Calculations on tetragonal MnMoYSi2 in I-4m2, No. 119 with r²SCAN yield an elastic stiffness C11 of 146 GPa, an elastic stiffness C12 of 145 GPa, an elastic stiffness C13 of 81.4 GPa, an elastic stiffness C33 of 246 GPa, an elastic stiffness C44 of 86.4 GPa and an elastic stiffness C66 of 105 GPa.
With r²SCAN, we obtain for tetragonal AlZn2Fe in I4/mmm, No. 139 an elastic stiffness C11 of 152 GPa, an elastic stiffness C12 of 106 GPa, an elastic stiffness C13 of 89.7 GPa, an elastic stiffness C33 of 205 GPa, an elastic stiffness C44 of 92.8 GPa and an elastic stiffness C66 of 105 GPa.
Calculations on PdSO4 in Cc with r²SCAN+rVV10 yield an elastic stiffness C44 of 4.3 GPa, an elastic stiffness C55 of 4.8 GPa, an elastic stiffness C66 of 125 GPa, an elastic stiffness C15 of 3.9 GPa, an elastic stiffness C25 of 2.0 GPa and an elastic stiffness C35 of 2.6 GPa.
With r²SCAN+rVV10, we obtain for monoclinic Bi2Y4PTe in P2/m, No. 10 an elastic stiffness C46 of 19.6 GPa.
With r²SCAN+U, we obtain for murdochite-type Ni6MnO8 in Fm-3m an elastic stiffness C11 of 328 GPa, an elastic stiffness C12 of 113 GPa and an elastic stiffness C44 of 88.6 GPa.
With r²SCAN, we obtain for Ti2Ni3Rh3 in Pmmm an elastic stiffness C44 of 149 GPa, an elastic stiffness C55 of 142 GPa and an elastic stiffness C66 of 155 GPa.
Calculations on orthorhombic WLaO4Cl in Pnma, No. 62 with r²SCAN yield an elastic stiffness C44 of 61.2 GPa, an elastic stiffness C55 of 32.4 GPa and an elastic stiffness C66 of 3.8 GPa.
With r²SCAN, we obtain for hexagonal In2Pd4LaBa in P-6m2, No. 187 an elastic stiffness C11 of 121 GPa, an elastic stiffness C12 of 61.6 GPa, an elastic stiffness C13 of 36.7 GPa, an elastic stiffness C33 of 80.6 GPa and an elastic stiffness C44 of 19.9 GPa.